Simulation summary

When N₂H₄* → NH₂NH* + H* on EtCp-precovered Rh(211) (1.7 EtCp/nm²) (1.78 nm² cell) is calculated with harmonic transition-state theory on rev-vdW-DF2 (remark: this method missed its lab check on clean surfaces' barriers; any barrier to entering the layer is left out), the log10 of the reaction probability per collision from the gas (300 °C, if the layer doesn't block it) is 0.0.

We ran rev-vdW-DF2 on IrCl(CO)₃ adsorbed on Ir(111) with an B precoverage of 21.3 nm⁻² (1.03 nm² cell) (remark: the surface itself rearranges; an adsorbed state may be short-lived; the search may have missed a lower arrangement of the layer) and found that its net Bader charge on the adsorbate is -1.37 e, its work function change on adsorption is -0.08 eV and its highest harmonic wavenumber of the adsorbate is 2080 cm-1.

We ran r²SCAN ΔSCF on r²SCAN+rVV10 geometries on a Cl atom (bonded to Hf; one of 2 alike) of intact adsorbed HfCl4 on Si₀.₅Ge₀.₅(100)-p(2×2) (clean, asymmetric-dimer model) (coverage 0.82 per nm²) (remark: not checked against measurements; one random arrangement of the alloy) and found that its initial-state part of the Cl 2p3/2 shift (relative to Cl bonded to Hf in gaseous HfCl4) is -0.46 eV.

We ran r²SCAN+rVV10 on Mg and Si co-doped wurtzite Al₀.₆₇Sc₀.₃₃N (8.33% and 8.33% of cation sites, respectively) (stress-free, one quasi-random Al24Sc16Si4Mg4N48 cell, uniform polarization reversal through the layered hexagonal structure) (remark: not checked against measurements) and found that its switching barrier is 92.4 meV per formula unit, its energy of the reversed state relative to the start, with the dopants left in place is 4.9 meV per formula unit and its spontaneous polarization (half the charge switched along c) is 110.1 μC/cm².